First-principles data

r2SCAN predicts that monoclinic Gd2MgGeO6 (P21/c) has a density of 7.53 g/cm³, an energy above competing phases of -9 meV/atom and a cohesive energy of 6.15 eV/atom.

r2SCAN predicts that monoclinic Cu17S8 (P2) has a density of 6.16 g/cm³, an energy above competing phases of 92 meV/atom, a cohesive energy of 3.71 eV/atom and a states at Fermi level of 0.09 per eV per atom.

r2SCAN predicts that HfW2B4 (Immm) has a density of 13.85 g/cm³, an energy above competing phases of 48 meV/atom, a cohesive energy of 7.35 eV/atom and a states at Fermi level of 0.29 per eV per atom.

r2SCAN gives tetragonal WIr4Bi (I4/mmm) a density of 17.76 g/cm³, an energy above competing phases of 84 meV/atom, a cohesive energy of 6.63 eV/atom and a states at Fermi level of 0.35 per eV per atom.

PBEsol gives SrMgCdP2 (C2/m) a density of 4.16 g/cm³ and an energy above competing phases of 8 meV/atom.

r2SCAN gives monoclinic Sr3Mg4ON4 (P2/m) a density of 4.05 g/cm³, an energy above competing phases of 35 meV/atom and a cohesive energy of 4.04 eV/atom.

r2SCAN gives HfC (P63/mmc) a density of 12.67 g/cm³, a cohesive energy of 7.95 eV/atom and a states at Fermi level of 0.15 per eV per atom. As measured, HfC (cubic, Fm-3m) has a cohesive energy of 8.05 eV per atom (atomization energy from thermochemical data at 298 K). As measured, HfC (fcc, Fm-3m) has a density of 12.3 g/cm³.

r2SCAN+rVV10 gives Ga3AsSe3 (Pmm2) a density of 5.12 g/cm³, an energy above competing phases of 9 meV/atom and a cohesive energy of 3.51 eV/atom.

r2SCAN gives tetragonal CsPd6Te2 (P4/mmm) a density of 8.37 g/cm³, an energy above competing phases of 62 meV/atom, a cohesive energy of 3.67 eV/atom and a states at Fermi level of 0.78 per eV per atom.

r2SCAN+rVV10 gives monoclinic SnNb2AsO7F (Pc) a density of 5.19 g/cm³, an energy above competing phases of 53 meV/atom and a cohesive energy of 5.83 eV/atom.

r2SCAN predicts that ZrAlSi (Cmcm) has a density of 4.56 g/cm³, a cohesive energy of 5.07 eV/atom and a states at Fermi level of 0.464 per eV per atom.

r2SCAN+rVV10 predicts that tetragonal AgIn3As2Te2 (P-4m2) has a density of 5.80 g/cm³, an energy above competing phases of 10 meV/atom and a cohesive energy of 3.11 eV/atom.

r2SCAN gives Pt4Sn3Ge (P63/mmc) a density of 12.77 g/cm³, an energy above competing phases of 45 meV/atom and a states at Fermi level of 0.28 per eV per atom.

r2SCAN predicts that PrRh4Hg2B2 (P-31m) has a density of 11.03 g/cm³ and a states at Fermi level of 0.339 per eV per atom.

r2SCAN+rVV10 predicts that tetragonal Ag2Cd7S8 (P-4m2) has a density of 5.11 g/cm³ and a cohesive energy of 3.00 eV/atom.

r2SCAN predicts that hexagonal Ti2BP (P63/mmc) has a density of 4.24 g/cm³, an energy above competing phases of 289 meV/atom, a cohesive energy of 5.66 eV/atom and a states at Fermi level of 0.30 per eV per atom.